Computed values

molybdenum disulfide, recoiling S atom, 2H polytype, 3-fold Mo-coordinated, 150-atom supercell at 0 K, r2SCAN+rVV10 lattice constants, recoil ~3° off a bond axis, pointing away from that neighbour, 98° from the nearest bond direction, 133° from the c axis, impact parameter 0.2 Å to the S atom 4.8 Å ahead, single trajectory at a 9.09 eV recoil | r2SCAN molecular dynamics | number of surviving Mo vacancies 0.00 | number of surviving S vacancies 1 | number of displaced atoms remaining (interstitial, off-site or antisite) 1 | N_repl (same-species replacements) 0.00 | final distance of the primary recoil atom from its original lattice site 4.2 angstrom